First-principles data

GFN1-xTB (tight binding) predicts that SnSi$_{7}$C$_{8}$ (space group Cm) (-1% (001) biaxial strain) has a theoretical E$_{g}$^dir of 1.961 eV.

TPSS predicts that Ba$_{2}$ZrTiO$_{6}$ (space group Fm-3m) has a theoretical E$_{g}$^dir of 2.447 eV.

GW (G0W0@PBE) gives YCl3 (space group P63/m) a theoretical E$_{g}$^dir of 6.119 eV.

PBEsol predicts that La3ReO8 (space group Cmcm) (+1.12% shear strain between [010] and [100]) has a theoretical E$_{g}$^dir of 1.847 eV.

HSE06@PBE predicts that BaPb$_{2}$C$_{2}$O$_{6}$F$_{2}$ (space group R-3m) (-1.5% (10-10) biaxial strain) has a theoretical E$_{g}$^dir of 5.275 eV.

HSE06@PBE predicts that SnBr$_{4}$ (tin tetrabromide) (space group P2$_{1}$/c) has a theoretical E$_{g}$^dir of 3.688 eV.

vdW-DF-cx predicts that LiAgGeO$_{3}$ (space group Pmm2) (+0.5% strain applied along the [001] axis) has a theoretical E$_{g}$^dir of 1.037 eV.

PBE0 predicts that In$_{2}$GaAlSb$_{4}$ (space group P-4m2) (+3% strain applied along the [001] axis) has a theoretical E$_{g}$^dir of 1.202 eV.